compound  space group  theory  mixing energy relative to AgBiSe2 and AgBiS2 in the R-3m structure [meV/atom]
AgBiSeS  P2/m, No. 10  r2SCAN+D4  9.178
Ag4Bi4Se7S  R3m  r2SCAN+D4  2.408